We ran PBEsol on r2SCAN+rVV10 geometries on perovskite NdScO3 (stress-free, space group Pnma, pseudocubic axes a ≤ b ≤ c) (remark: this method missed its lab check) and found that its ion-clamped dielectric constant in the a direction is 4.81, its optical dielectric constant along the b axis is 5.04 and its high-frequency dielectric constant along c is 5.04.

We ran rev-vdW-DF2 on adsorbed SiHF2 on Mo(111) (remark: this method missed its lab check) and found that its energy of formation from HF(g), SiH4(g) and H2(g) is -4.55 eV.

When a single Ag self-diffusion hop by the vacancy mechanism in Ag (space group Fm-3m, No. 225) (hop length 2.9 Å, hop vector (0, 0.5, 0.5) in units of the lattice vectors a, b, c) is calculated with DFT (PBEsol) (remark: not checked against measurements), the migration barrier is 0.70 eV.

When the gas-phase dissociation Mn(EtCp) → Mn + EtCp is calculated with PBE0-D3(BJ)//ωB97X-D3(BJ) (remark: not checked against measurements), the ΔE_diss(0 K) is 2.49 eV.

We ran hybrid DFT (HSE06) on a Ta dopant on a Hf site in HfO2 (space group Pca21, No. 29) (μi = μi(pure element) for every species) (remark: an unsure finite-size correction; a hybrid suits this metal reservoir poorly; not checked against measurements) and found that its E_f(q = -5, EF = E_VBM) is 30.53 eV.

We ran DFT (PBEsol) on wurtzite Al0.75Sc0.25N with silicon substituted on 6.25% of cation sites and a compensating cation-vacancy concentration of 2.08% of cation sites ((0001) film, εxx = εyy = -2%, single SQS cell (Al32Sc12Si3N48), single ferroelectric domain) (remark: the same calculation in r2SCAN+rVV10 missed its lab check) and found that its clamped-film piezoelectric coefficient d33,f along the film normal is 6.60 pm/V.

We ran DFT (r2SCAN) on a Zn atom (bonded to 4 O; to 5 O without the defect; 3.98 Å from the defect) at an O vacancy holding one H (charge +1; as H on metal; the missing O was bonded to 1 Ga and 2 Zn; nearest metals Ga at 1.7 Å, Zn at 1.8 Å, Zn at 2.4 Å, Zn at 3.3 Å and Zn at 3.4 Å) in amorphous InGaZnO4 of low density (5.53 g/cm³) (remark: such values missed their lab check; a learned potential made the glass; the sign means little, as η is near 1) and found that its ⁶⁷Zn NQCC (C_Q) is 21.9 MHz and its EFG asymmetry parameter η is 0.97.

We ran ωB97M-V//ωB97X-D3(BJ) on gaseous GaMe2(O2CH) (name: (formato)dimethylgallium) (remark: not checked against measurements) and found that its vertical IP is 10.17 eV, its first adiabatic ionization energy is 9.24 eV, its adiabatic electron affinity (rearranged anion) is 0.00 eV and its VDE (rearranged anion) is 1.79 eV.

We ran r2SCAN+rVV10 on the band of the C-H stretch of CH3 bonded to N (the lower in wavenumber of 2 such; 2 modes per cell) at the reacting site before the step NMe2* + H* → HNMe2 (earlier: HNMe2 dissociates at a bond to H) on pristine Ru(0001) (cell area 1.0 nm²) (remark: such values missed their lab check in r2SCAN+rVV10) and found that its ω_harm (lowest mode of the band) is 2786 1/cm and its harmonic wave number of the uppermost mode in the band is 2806 1/cm.

When thermal ALD of RhSi on Si-terminated MnP-type RhSi(011) (axes b < a < c) from RhCp(CO)2, then SiCl4, then H2 (doses: 10 Pa for 2 s then 100 Pa for 10 s then 100 Pa for 10 s, with 5 s purges) is calculated with a mean-field microkinetic model on rev-vdW-DF2 (worse than guessing on published processes) (remark: this model missed its lab check; the model has no sink for the precursor's carbon, so any that stays limits growth; self-limited growth, off the film's composition), the net growth per cycle (GPC) of Rh at 300 °C is 0.73 atoms/nm², the net growth per cycle (GPC) of Si at 300 °C is 0.13 atoms/nm², the net growth per cycle (GPC) of Rh at 400 °C is 3.5 atoms/nm² and the net growth per cycle (GPC) of Si at 400 °C is 0.54 atoms/nm².

When an N atom (in C6H20N3Sn, which has no bond to the surface; bonded to H, 2 C and Sn; donating an H bond to O; one of 2 alike) of reacted Sn(NMe2)4 (split into C6H20N3Sn (with H2 from the slab, with no bond to the surface) and C2H7N (with H from the slab, with no bond to the surface)) on fully oxygen-covered TiN(111), with the O adatoms extending the N sublattice and a third of them carrying H (adsorbed at a surface density of 1.08 × 10¹⁴ per cm²) is calculated with r2SCAN ΔSCF on r2SCAN+rVV10 geometries (remark: its lab check passed, but had no case like this; an idealized termination; other products may be lower; the hole is probably overscreened in this small cell), the N 1s core-level binding energy relative to EF (calibrated against one experimental peak) is 400.39 eV, the N 1s binding energy shift relative to the substrate peak is 3.17 eV and the N 1s XPS shift due to final-state effects, measured from the substrate's own peak is 2.25 eV.

We ran LAK on r2SCAN geometries on an O atom (bonded to 3 In and 1 Zn; 2.84 Å from the defect) at interstitial H (charge +1; as a hydroxyl; nearest metals Zn at 2.4 Å, In at 2.6 Å, Ga at 2.6 Å, In at 2.7 Å and In at 2.8 Å) in amorphous 10:1:1 indium-gallium-zinc oxide (remark: such values missed their lab check; a learned potential made the glass) and found that its C_Q(¹⁷O) is -1.19 MHz.

When Y_Hf–V_O complex at the 180° (010) domain wall in orthorhombic Pca2_1 HfO2 (with the tetragonal pattern reversed and the polar layers in register, which is locally Pbca, charge +1, defect at (0, 0, 0) and (0.25, -0.25, -0.25) of the non-polar parent's cell, 3-fold O site, one defect per 53 Å² of wall, wall moving with oxygen staying in its cation tetrahedron) is calculated with HSE06 on r2SCAN+rVV10 geometries (remark: not checked against measurements; uncorrected for its images' field, which can attract the wall), the domain-wall step barrier through the defect, easier direction is 0.422 eV, the migration barrier for the domain-wall step through the defect, harder direction is 0.687 eV, the overall DW propagation barrier across the defect site (easier direction) is 2.021 eV and the overall energy barrier for the domain wall to pass the defect, harder direction is 2.183 eV.

When the fcc Rh(111) / 4 atomic planes of CsCl-type RuAl(110) / fcc Rh(111) junction (listed from the bottom up, matched at 10:5:10 surface cells, strained by up to 3.2%, close-packed rows parallel, the two leads aligned) is calculated with DFT (PBEsol) (remark: the same calculation in r2SCAN missed its lab check; an idealized interface), the W_adh (RuAl/upper Rh) is 4.74 J/m2.

We ran HISS on carbon substituting for oxygen near the interface of amorphous SiO2 on amorphous InGaZnO4, model 2 (4.0 Å from interface 1 on the amorphous InGaZnO4 side) (remark: one site in one model; the glass itself may hold the carrier; includes a wider rearrangement of the stack; an unsure charge correction; the same calculation in HSE06 missed its lab check) and found that its Fermi level above the amorphous InGaZnO4 VBM at which charge states +4 and -2 have equal formation energy is 3.21 eV.

We ran rev-vdW-DF2 on CH3NH on Hf/N-terminated HfN(100) (remark: this method missed its lab check; the program warned about an electronic state) and found that its energy of formation from CH4(g), NH3(g) and H2(g) is -0.15 eV.

When an O vacancy in amorphous In-Zn oxide (In:Zn = 1:2) is calculated with DD-PBE0 (remark: a learned potential made the glass; not checked against measurements), the σ(Em) for long-range migration from the deepest site, over samples, q = +2 is 0.12 eV.

We ran ωB97M-V/SMD//B3LYP-D4 on the attack of F⁻(aq) that cleaves the Ti–O linkage in Ti(OH)3–OSi(OH)3 (a molecular model of titanium silicate) (3 additional explicit water molecules, 1 M etchant, pathway in which the metal first binds the incoming group) (remark: this method missed its lab check; the metal has fewer neighbors than in many solids, so may react far more easily than its film; the metal may hold too few waters; ωB97M-V's barriers on metals are below measured ones; forms with a further bridge, which can be much lower, were left out) and found that its gas-phase electronic contribution to ΔG‡ at 25 °C is 83.9 kJ/mol, its continuum solvation correction ΔΔG_solv to the free-energy barrier at 25 °C is -31.5 kJ/mol, its ΔZPE‡ at 25 °C is -11.9 kJ/mol, its thermal enthalpy contribution to the Gibbs free energy of activation at 25 °C is -4.4 kJ/mol and its entropic contribution (−TΔS‡) to the Gibbs free energy of activation at 25 °C is 9.9 kJ/mol.

We ran B3LYP-D4/C-PCM with 12 explicit outer waters on aqueous [SiO2(C6H5O)(OH)]²⁻ (tetrahedral, singlet, ligand bound by 1 phenolic O; ligand, in any protonation state: phenolate) and found that its mean bond length from Si to the ligand's phenolic O is 1.696 Å, its mean Si=O distance is 1.601 angstrom, its mean silicon–oxygen distance for coordinated OH⁻ is 1.674 angstrom, its count of donated hydrogen bonds to outer-sphere water is 1 and its hydrogen-bond number NHB (donor: outer waters, acceptor: solute) is 7.

We ran transition-state theory on HSE06-D3(BJ)//r2SCAN+rVV10 on the reaction O-H* + AlMe3 → O-AlMe2* + CH4 (first ligand exchange) on Si(100)-(2×1) with one Si–OH and one Si–H on every dimer (same-side OH ordering along the row) (1.18 nm² supercell) (remark: r2SCAN+rVV10 missed its lab check on barriers) and found that its log10 of the rate constant (s⁻¹) for reaction from the adsorbed state at 100 °C is 6.4, its log10 of the rate constant (s⁻¹) for reaction from the adsorbed state at 200 °C is 8.1, its log10 of the rate constant (s⁻¹) for reaction from the adsorbed state at 300 °C is 9.2 and its log10 of the rate constant (s⁻¹) for reaction from the adsorbed state at 400 °C is 10.0.

When the band of the symmetric C-H stretch of CH2 bonded to C and Si (one mode per cell) at the reacting site after the step O-H* + Si(nPr)Cl3 → O-Si(nPr)Cl2* + HCl on α-cristobalite SiO2(101) surface with 4.9 single silanol groups per nm² (cell area 1.6 nm²) is calculated with r2SCAN+rVV10 (remark: not checked against measurements; the product may have lower forms), the integrated IR absorption intensity per cell, polarised along the surface normal is 0.3 km/mol.

We ran ωB97X-D3(BJ) on gaseous MoH(NHSi(NH2)3)(MeCp)(CO)(NO) and found that its net dipole moment is 3.61 D.

We ran DFT (r2SCAN) on LiPdH (space group P4/mmm, No. 123) (r2SCAN lattice parameters and atomic positions) and found that its Sharvin conductance per unit area through the (001) plane is 0.471 ×10¹⁵ S/m², its Sharvin conductance per unit area through the (100) plane is 0.537 ×10¹⁵ S/m², its Sharvin conductance per unit area through the (110) plane is 0.454 ×10¹⁵ S/m², its Sharvin conductance per unit area through the (101) plane is 0.532 ×10¹⁵ S/m² and its Sharvin conductance per unit area through the (111) plane is 0.485 ×10¹⁵ S/m².

We ran B3LYP-D4/C-PCM on the third transition state in the aqueous cleavage of the Si-Sn bond of SiF3-SnH3 (a cluster model of SiGeSn) by F⁻ (3 further explicit waters, etchant at 1 mol/L, associative path; at this point: Si-Sn breaks) and found that its Si–Sn(leaving group) distance is 3.266 angstrom and its absolute value of the imaginary frequency is 68 1/cm.

When CH2CHCHCCCH2 on Al/Ir-terminated IrAl(110) is calculated with optB88-vdW//rev-vdW-DF2 (remark: the same calculation in rev-vdW-DF2 missed its lab check), the E_ads (negative if bound) is -3.09 eV and the formation energy relative to CH4(g) and H2(g) is 6.13 eV.

When the reaction Hf(NMe2)4 → Hf(NMe2)3* + NMe2* (dissociative adsorption) on AlN(10-10) clean surface (0.93 nm² surface cell) is calculated with transition-state theory on HSE06-D3(BJ)//r2SCAN+rVV10 (remark: r2SCAN+rVV10 missed its lab check on barriers; a barrierless path may exist; a higher saddle may lie on the way; a lower path may exist; crowded by its periodic images; the saddle covers only a later part of the step), the log10 of the rate coefficient in s⁻¹ for crossing the barrier from the path's starting point at 100 °C is 9.2, the log10 of the rate coefficient in s⁻¹ for crossing the barrier from the path's starting point at 200 °C is 10.0, the log10 of the rate coefficient in s⁻¹ for crossing the barrier from the path's starting point at 300 °C is 10.5 and the log10 of the rate coefficient in s⁻¹ for crossing the barrier from the path's starting point at 400 °C is 10.9.

When the gas-phase reaction HfF4(OH2) → HfF4 + H2O is calculated with ωB97M(2)//PBE0-D3(BJ) (remark: not checked against measurements), the bond dissociation enthalpy at 298 K is 73.2 kJ/mol.

When a surface Ga atom (bonded to 4 O, and to N of the adsorbate; 1.8 Å below the adsorbate-free surface's top heavy atom) beside the adsorbed product of the step OH* + aniline → NHPh* + H2O on hydroxylated β-Ga2O3(010), with 5.8 terminal OH and 5.8 bridging OH per nm² (coverage 0.73 per nm²) is calculated with PBEsol ΔSCF on r2SCAN+rVV10 geometries (remark: its lab check passed, but had no case like this; the product may have lower forms), the Ga 2p3/2 binding energy shift relative to the substrate peak is -0.24 eV.

When the gas-phase abstraction HfCl4 + SiH3 → HfCl3 + SiH3Cl is calculated with transition-state theory with Eckart tunneling on PBE0-D3(BJ)//ωB97X-D3(BJ) (remark: not checked against measurements; strong spin-orbit coupling is left out), the log10 rate constant (cm3 molecule-1 s-1, 100 °C, high-P limit) is -17.6, the log10 rate constant (cm3 molecule-1 s-1, 200 °C, high-P limit) is -16.6, the log10 rate constant (cm3 molecule-1 s-1, 300 °C, high-P limit) is -16.0 and the log10 rate constant (cm3 molecule-1 s-1, 400 °C, high-P limit) is -15.5.

When the reaction MoO* → Mo* + O* on Mo/Si-terminated tetragonal MoSi2(110) is calculated with RPBE//rev-vdW-DF2 (remark: only an estimate, as no saddle converged), the forward activation barrier from the adsorbed reactant is 0.81 eV.

When the Pt_4 cluster on α-Al2O3(0001) hydroxylated with 15.3 bridging OH per nm² (most stable structure located, not reacted with the substrate) is calculated with r2SCAN+rVV10 (remark: this method missed its lab check), the island binding energy per atom with respect to well-separated adatoms (> 0 if bound) is 1.57 eV, the energy to remove one atom from the cluster as an isolated adatom is 2.22 eV, the energy per atom above the bulk-metal reference is 2.56 eV, the Eb/n relative to isolated gas-phase atoms (positive = bound) is 3.55 eV and the energy cost of dividing into two surface-bound clusters with 2 and 2 atoms is 2.65 eV.

We ran DD-PBE0 on HSE06 geometries on Al on Ti's site in rutile TiO2 (space group P42/mnm) (charge 0, spin 1/2, about C1 symmetry) and found that its total aluminum spin population is -0.01 electrons, its total oxygen spin population is 1.06 electrons and its total titanium spin population is -0.06 electrons.